[PBEsol] Sn2ZrO4 (P4_2/mbc): hole conductivity effective mass (directional harmonic mean) = 1.213 m_0, second-order elastic constant C11 = 60.30 GPa, second-order elastic constant C12 = 60.17 GPa, second-order elastic constant C13 = 31.03 GPa, second-order elastic constant C33 = 165.9 GPa
[PBEsol] Ga2AlAs3 (Cm): hole conductivity effective mass (directional harmonic mean) = 0.118 m_0, GH = 41.89 GPa, VRH-averaged elastic modulus E = 104.9 GPa, polycrystalline Poisson's ratio ν (Hill average) = 0.252, calculated Vickers hardness (empirical relation) = 6.325 GPa
[LDA] Ca3ZnO4 (Amm2) (remark: doubtful): hole conductivity effective mass (directional harmonic mean) = 4.809 m_0
[GLLB-SC] Sn2H2Cl4 (P21/c): hole conductivity effective mass (directional harmonic mean) = 1.995 m_0
[BEEF-vdW] Cu4Zn2SiGeS8 (C2), +3% uniaxial strain along [010]: hole conductivity effective mass (directional harmonic mean) = 0.778 m_0
[HSE06+D3(BJ)] WSBr4 (P-1) (remark: doubtful): hole conductivity effective mass (directional harmonic mean) = 1.741 m_0
[PBEsol] BaYO6I (P312): hole conductivity effective mass (directional harmonic mean) = 1.450 m_0
[LDA] C9H9ClO3 (P2_1), under an applied pressure of 1.5 GPa: hole conductivity effective mass (directional harmonic mean) = 2.084 m_0
[r2SCAN+D3(BJ)] C3H3BrO2 (Cmc2_1), under an applied pressure of 1 GPa: hole conductivity effective mass (directional harmonic mean) = 4.036 m_0, median of the optical transition energies = 8.725 eV
[PBEsol] CsRbNa2Cd2O4 (C2), -2.4% biaxial strain in the (001) plane: hole conductivity effective mass (directional harmonic mean) = 1.324 m_0, elastic strain energy = 5.309 meV per atom, average in-plane normal stress (+ tensile, − compressive) = -1.840 GPa
[r2SCAN] NaLiBeGeSe4 (I-4), -0.5% uniaxial strain along [001]: hole conductivity effective mass (directional harmonic mean) = 0.647 m_0
[TASK] C8H12O4 (P-1), under an applied pressure of 2 GPa (remark: doubtful): hole conductivity effective mass (directional harmonic mean) = 2.243 m_0
[WC] ordered Zr0.25Ti0.75O2 (Pm), uniaxial [010] strain of -1.2%: hole conductivity effective mass (directional harmonic mean) = 1.536 m_0
[r2SCAN] silver indium selenide (P4_2/m), uniaxial [100] strain of +1%, laterally clamped (remark: doubtful): hole conductivity effective mass (directional harmonic mean) = 0.846 m_0
[SOGGA] AlGaO3 (C2/c), under biaxial strain of -1.6% in the (001) plane: hole conductivity effective mass (directional harmonic mean) = 1.946 m_0
[LDA] AgSeO3 (P2_1/m) (remark: doubtful): hole conductivity effective mass (directional harmonic mean) = 2.476 m_0
[PBEsol] sodium tantalate (Cmcm) (remark: doubtful): hole conductivity effective mass (directional harmonic mean) = 1.773 m_0
[rVV10] C8H26Al2N4 (P-1), under biaxial strain of +1% in the (001) plane (remark: doubtful): hole conductivity effective mass (directional harmonic mean) = 3.172 m_0
[BEEF-vdW] C6Al2Cl10N2S4 (P-1): hole conductivity effective mass (directional harmonic mean) = 2.932 m_0
[r2SCAN+D3(BJ)] Sn3S2Se4 (P3m1): hole conductivity effective mass (directional harmonic mean) = 0.636 m_0, energy relative to the P-3m1 ordering with 33% unlike pairs = -0.272 meV per atom
[PBEsol] Sn2BiScSe2S3 (Cm), under biaxial strain of +2.4% in the (001) plane: hole conductivity effective mass (directional harmonic mean) = 0.260 m_0, elastic strain energy = 9.371 meV per atom, average in-plane normal stress (+ tensile, − compressive) = 2.408 GPa
[PBEsol] brookite titanium dioxide, +5.4% [001]/[100] shear strain: hole conductivity effective mass (directional harmonic mean) = 1.493 m_0, elastic strain energy = 10.12 meV per atom, τ = 5.604 GPa; vs measured: unstrained TiO2 (anatase, I41/amd): hole mass = 0.8 m_e (298 K)
[TM] CdI2-type ytterbium(II) iodide (P-3m1) (remark: 4f levels left out): hole conductivity effective mass (directional harmonic mean) = 0.923 m_0
[r2SCAN+D3(BJ)] Si4GeSSe9 (Cm): hole conductivity effective mass (directional harmonic mean) = 0.438 m_0
[r2SCAN] Mg2HgS2Te (Imm2): hole conductivity effective mass (directional harmonic mean) = 0.618 m_0
[vdW-DF2] NaPbLaBr6 (P3): hole conductivity effective mass (directional harmonic mean) = 1.220 m_0
[r2SCAN+D3(BJ)] In2SnSi3O11 (P1) (remark: doubtful): hole conductivity effective mass (directional harmonic mean) = 5.191 m_0
[PBEsol] sodium disulfide (Cmce), +2.25% [100]/[010] shear strain (remark: doubtful: it relaxed to a cell whose proportions differ from the given one's by over 8%): hole conductivity effective mass (directional harmonic mean) = 1.401 m_0, elastic strain energy = 0.584 meV per atom, τ = 0.388 GPa
[optPBE-vdW] GaAl4AsSb4 (Imm2): hole conductivity effective mass (directional harmonic mean) = 0.150 m_0
[r2SCAN] zinc selenide (P6_3mc): hole conductivity effective mass (directional harmonic mean) = 0.302 m_0; vs measured: ZnSe (phase not stated): hole mass = 0.6 m_e (300 K, zincblende and wurtzite not distinguished)
[r2SCAN] In3Al2PSb4 (C2), under biaxial strain of +1.5% in the (001) plane: hole conductivity effective mass (directional harmonic mean) = 0.112 m_0, elastic strain energy = 3.951 meV per atom, average in-plane normal stress (+ tensile, − compressive) = 1.367 GPa
[PBEsol] ordered Rb0.8K0.2I (Immm): hole conductivity effective mass (directional harmonic mean) = 1.049 m_0, GH = 5.40 GPa, VRH-averaged elastic modulus E = 13.95 GPa, polycrystalline Poisson's ratio ν (Hill average) = 0.292, longitudinal sound velocity vl (polycrystalline) = 2.278 km s⁻¹